r2SCAN+D4 gives GeSb$_4$Se$_4$ (P-3m1) a density of 5.87 g/cm^3, an energy relative to the most stable decomposition products of 39 meV per atom and an electronic density of states at the Fermi level N(E$_F$) of 0.01 per eV per atom.